Computed values

r²SCAN+D4 run on Ag1 Br3 Hg1 [P21/m] finished: Young's modulus = 14 GPa
r²SCAN run on L12 ScIr3 [Pm-3m] finished: Young's modulus = 318 GPa